DFT results

Task: estimate the PBEsol+SOC result for a CoPt$_{8}$(100) slab (I4/mmm, No. 139) (4.1 Å slab) (remark: doubtful).
Answer: density of states N(E) averaged over approximately E$_{F}$ ± 0.2 eV 1.774 states/eV per atom, maximum spin magnetic moment on a single atom 1.974 Bohr magnetons and maximum absolute site-resolved orbital moment m$_{orb}$ 0.072 Bohr magnetons

Task: estimate the DFT-PBEsol result for rock-salt YSe (Fm-3m).
Answer: density of states N(E) averaged over approximately E$_{F}$ ± 0.2 eV 0.492 states/eV per atom and avg. Fermi velocity v$_{F}$ 8.498 10⁵ m/s

Q: What does r2SCAN+SOC give for BaPtPdIn$_{2}$ (P4/nmm, No. 129) (remark: doubtful)?
A: The density of states N(E) averaged over approximately E$_{F}$ ± 0.2 eV is 0.594 states/eV per atom.

Q: What does DFT-HSE06 give for a (11$\bar{2}$0)-oriented slab of RuCo$_{2}$PtAl$_{4}$ (≈8-Å-thick layer, film plane {110} in the underlying cubic frame, outermost Al exchanged for Ga) (remark: doubtful)?
A: The density of states N(E) averaged over approximately E$_{F}$ ± 0.2 eV is 0.321 states/eV per atom.